TlZnSbCl6 in P312 | r2SCAN+rVV10 | energy separation between the two highest valence bands 1.08 eV
FeSb$_4$ in C222$_1$ | r2SCAN | energy separation between the two highest valence bands 0.14 eV
Cs$_3$AlGe$_2$O$_7$ in C2/c | r2SCAN | energy separation between the two highest valence bands 0.00 eV
Zn$_2$MoO$_4$(TeO$_3$) in P2$_1$ | r2SCAN | energy separation between the two highest valence bands 0.00 eV
Tl$_2$Ca$_3$Cl$_8$ in C2/m | r2SCAN+rVV10 | energy separation between the two highest valence bands 0.03 eV
Rb2GeCl2F4 in C2/m | r2SCAN | energy separation between the two highest valence bands 0.00 eV
MgCdSeS in R3m | r2SCAN+rVV10 | energy separation between the two highest valence bands 0.00 eV
RbNa3Ga4Se6 in C2/m | r2SCAN+rVV10 | energy separation between the two highest valence bands 0.65 eV
Rb$_3$Lu(AsO$_4$)$_2$ in P-3m1 | r2SCAN | energy separation between the two highest valence bands 0.00 eV
Na$_6$Mg$_2$(CO$_3$)$_4$(SO$_4$) in Fd-3 | r2SCAN | energy separation between the two highest valence bands 0.00 eV
C$_8$H$_{20}$N$_2$O$_2$Sn in Aea2 | r2SCAN+rVV10 | energy separation between the two highest valence bands 0.14 eV
CsAg$_2$BrCl$_2$ in P2$_1$/m | r2SCAN+rVV10 | energy separation between the two highest valence bands 0.02 eV
Ag$_2$InGaS$_4$ in I-4 | r2SCAN | energy separation between the two highest valence bands 0.14 eV
Ba$_2$Cu$_2$TeSeF$_2$ in P4mm | r2SCAN | energy separation between the two highest valence bands 0.00 eV
Rb$_2$PrTmS$_4$ in P2/m | r2SCAN+rVV10 | energy separation between the two highest valence bands 0.00 eV
Sr$_3$CaTc$_2$N$_6$ in P-3m1 | r2SCAN | energy separation between the two highest valence bands 0.66 eV